Task: estimate the DFT-r2SCAN result for iron monosilicide in P6₃/mmc (atoms initially in the NiAs-type arrangement) (remark: doubtful: it includes the strain energy of another functional's geometry).
Answer: energy relative to the P213 structure 216.7 meV/atom